First-principles data

monoclinic zirconium dioxide, N-on-O substitution neighboring a N-on-O substitution (N(O)–N(O)), charge +2, spin 1, on the O site with 3 Zr at a mean 2.09 Å and the O site with 3 Zr at a mean 2.09 Å, about C1 symmetry, nucleus: Zr with 6 O at 2.08 to 2.26 Å and 1 N at 2.29 Å, 3.04 Å from the atom with the most spin; r2SCAN on HSE06 geometries (remark: the ground state is unsure; the isotropic part lacks core polarization; in a test radical the isotropic part was over 25% off the all-electron value); axial hyperfine parameter b of ⁹¹Zr (defined by A∥ = a + 2b): -3.13 MHz